Within GFN1-xTB (tight binding), rhombohedral C<sub>3</sub>TiV<sub>3</sub> (R3m, No. 160) (-3% equibiaxial strain in (0001)) is found to have a mean atomic volume of 9.5 Å^3/atom.